With PBE, we obtain for GeSi2O6 (C222) (remark: doubtful) a harmonic mean of the directional hole effective masses of 2.834 m_0.

Calculations on ordered CdS0.5Te0.25Se0.25 (P1) with r2SCAN yield a harmonic mean of the directional hole effective masses of 0.294 m_0 and an energy relative to the Pm ordering with 46% unlike pairs of 4.682 meV atom⁻¹.

Calculations on Na2H2SbI (Pm) with PBE (remark: doubtful) yield a harmonic mean of the directional hole effective masses of 0.827 m_0.

Calculations on Zn4Si3GeN8 (P1) with PBEsol (remark: doubtful) yield a harmonic mean of the directional hole effective masses of 1.652 m_0.

Calculations on Ga3BAs4 (P-43m) with PBE+D3 yield a harmonic mean of the directional hole effective masses of 0.099 m_0.

Calculations on AlGe2TaO6 (Fm-3m) (at a pressure of 7.5 GPa) with LDA yield a harmonic mean of the directional hole effective masses of 0.393 m_0.

Calculations on 8H-ZnS (-1.5% biaxial strain parallel to (10-10), zero out-of-plane strain) with RPBE+D3 yield a harmonic mean of the directional hole effective masses of 0.426 m_0. In the lab, unstrained ZnS (phase not stated) shows a hole mass of 0.59 m_e.

With r2SCAN, we obtain for ordered SrHf0.5Zr0.5O3 (Fm-3m) (remark: doubtful) a harmonic mean of the directional hole effective masses of 1.261 m_0.

With AM05, we obtain for HfSiO4 (Ima2) (+1% uniaxial strain along [100]) (remark: doubtful) a harmonic mean of the directional hole effective masses of 2.165 m_0.

Calculations on SrCN2 (R-3m) (on the lattice of CaCN2) with PBEsol yield a harmonic mean of the directional hole effective masses of 0.747 m_0.

Calculations on ZrSi4GeN8 (I-4) with GFN1-xTB (tight binding) (remark: doubtful) yield a harmonic mean of the directional hole effective masses of 7.667 m_0.

Calculations on ordered AgCl0.5I0.5 (P4mm) with PBE+D3(BJ) yield a harmonic mean of the directional hole effective masses of 0.796 m_0.

With PBEsol, we obtain for Ta3VS10 (Pm) a harmonic mean of the directional hole effective masses of 1.538 m_0.

Calculations on RbK2Mn2F7 (I4/mmm) with PBE (remark: not the ground state) yield a harmonic mean of the directional hole effective masses of 1.248 m_0 and a max. atomic spin moment m_s of 4.156 μB.

With PBE, we obtain for TiSiO4 (Cmmm) a harmonic mean of the directional hole effective masses of 1.917 m_0.

Calculations on LiZnNbO4 (P4122) (+1.6% uniaxial strain along [001]) with GLLB-SC yield a harmonic mean of the directional hole effective masses of 2.541 m_0.

With PBE, we obtain for ordered Ge0.5Si2.5N4 (Pm) ((001) biaxial strain, ε = -1.5%) a harmonic mean of the directional hole effective masses of 1.188 m_0 and an average in-plane normal stress (+ tensile, − compressive) of -6.771 GPa.

With LDA, we obtain for TaSbO5 (Pm) ((100) biaxial strain, ε = +0.8%) a harmonic mean of the directional hole effective masses of 1.931 m_0, a total energy per atom referenced to zero strain of 1.354 meV atom⁻¹ and an average in-plane normal stress (+ tensile, − compressive) of 2.261 GPa.

With LDA, we obtain for InGaO3 (C2/m) (remark: doubtful) a harmonic mean of the directional hole effective masses of 1.671 m_0.

Calculations on karrooite (MgTi2O5) (Cmcm) ((100) biaxial strain, ε = -1%) with SCAN (remark: doubtful) yield a harmonic mean of the directional hole effective masses of 1.037 m_0.

With r2SCAN, we obtain for Sb2Se5 (P21/c) a harmonic mean of the directional hole effective masses of 1.287 m_0.

With r2SCAN, we obtain for ordered Ge0.125Si0.875C (P3m1) a harmonic mean of the directional hole effective masses of 0.598 m_0.

Calculations on TiAsCl (P3m1) with TASK yield a harmonic mean of the directional hole effective masses of 2.780 m_0.

Calculations on ordered SnGe0.5Si1.5N4 (Pm) (uniaxial [001] strain of -2.4%) with r2SCAN (remark: doubtful) yield a harmonic mean of the directional hole effective masses of 2.093 m_0.